The ligand transfer F* + HCl → Cl* + HF, which hands Cl to a top Hf atom (originally bonded to 5 F and 1 O) on amorphous HfO2 with 6.7 F/nm² (1.19 nm² surface cell) was studied in r²SCAN+rVV10 (remark: one patch of a glass that a learned potential made; the surface is metastable, as it has a lower form), where its length of the newly formed Cl-Hf bond in the product equals 2.35 Å.

Within r²SCAN+rVV10, the ligand transfer F* + SiCl4 → Cl* + SiFCl3, which hands Cl to the added Hf atom (originally bonded to 6 F) on HfF4(100) with a single HfF4 unit added (1.52 nm² surface cell) is found to have a length of the newly formed Cl-Hf bond in the product of 2.32 Å.